## Ba2AlNbO6 in P4/mmm
PW91 results
remark: doubtful: the gap is so narrow that the bands may be inverted
electron effective mass: 0.40 m0

## orthorhombic Na2O6Si2Zn in Fdd2, uniaxial [010] strain of +2.25%, laterally clamped
PET-OMat-S+D3(BJ) (machine-learned potential) results
elastic strain energy: 2.187 meV atom⁻¹
uniaxial stress σ (positive in tension): 2.349 GPa